Calculated properties

r2SCAN meta-GGA predicts that an O atom (bonded to 1 In, 1 Ga and 2 Zn; 2.65 Å from the defect) at an O vacancy holding one H (charge -1; as H on metal; the missing O was bonded to 2 In, 1 Ga and 1 Zn; nearest metals In at 1.6 Å, In at 2.0 Å, Zn at 2.2 Å, Ga at 3.3 Å and Ga at 3.4 Å) in amorphous-phase InGaZnO4 (remark: such values missed their lab check; a learned potential made the glass; metals trap two of the electrons, and in HSE06 such forms are almost never as stable as charge +1; the sign means little, as η is near 1) has a nuclear quadrupole coupling constant C_Q of ¹⁷O of 3.70 MHz and an electric field gradient asymmetry parameter of 0.93.